* (11-20) Pd2AsTe surface [No. 187], film 7.9 angstroms in thickness: DFT (r2SCAN) work function 4.88 eV
* Fe6Co3PtNi2 [No. 123]: DFT (r2SCAN) density of states within about 0.4 eV of the Fermi level 0.663 states/eV per atom, spin polarisation near the Fermi level -58.13 %, largest spin moment on one atom 3.044 μB
* Sr3SSe2 [No. 164]: DFT-LDA (remark: doubtful: it includes the strain energy of another functional's geometry) formation energy -2.30 eV/atom
* hexagonal lanthanum(III) oxide, Sc_La, 1 in every 18 substituted: r2SCAN+rVV10 substitution energy 0.36 eV
* Sr2Pb4TeSe5 [C2]: HSE12s (remark: doubtful: it includes the strain energy of another functional's geometry) energy of mixing from SrPb2Te3 and SrPb2Se3 in the Immm structure 10.30 meV/atom
* TiMnCoSn [No. 216], Mn_Ti[0], 32-site supercell, all Δμ = 0 relative to the elemental phases: DFT (PBEsol) formation energy 1.49 eV
* VGa2O4 [No. 74], Nb_V, 1 in every 4 substituted: PBEsol+DMFT largest lasting moment of a d shell in the paramagnet 2.901 μB, largest instantaneous moment of a d shell 2.984 μB
* Zr4RuRh [P4/mmm]: OFR2 density of states within about 0.2 eV of the Fermi level 0.797 states/eV per atom
* Mg6Cd2Zn4Te9S3 [No. 6]: TM (remark: doubtful: it includes the strain energy of another functional's geometry) formation energy -0.63 eV/atom
* Ag3Al, (11-20) film, about 9 Å thick, with Au for the outermost Ag: hybrid DFT (HSE06) (remark: doubtful) work function 4.71 eV
* (010) Au6In3Sb2 surface [No. 14], film 11.3 angstroms in thickness: r2SCAN+D3(BJ)-ATM work function 4.41 eV
* MnPt3Cu [Cmcm], (001) surface, 7.7 Å film: r2SCAN+rVV10 (remark: not the ground state; doubtful: it includes the strain energy of another functional's geometry) surface energy 2.36 J/m2
* (10-10) La2Pd3Zn6 surface [No. 189], film 13.2 angstroms in thickness: DFT (r2SCAN) (remark: doubtful) density of states within about 0.2 eV of the Fermi level 0.473 states/eV per atom
* InGa5N4As2 [No. 8], V_N[0] (site 2 of 4), cell size N_atoms = 36: HSE12s density of states within about 0.4 eV of the Fermi level 0.090 states/eV per atom
* MnRh3Pt [No. 11]: DFT (PBEsol) (remark: not the ground state) bulk modulus 242 GPa
* Cd3Zn5Te8 [Pmm2], I substituting for Te (site 5 of 6), 1 in 16: DFT (r2SCAN) (remark: doubtful) substitution energy 1.03 eV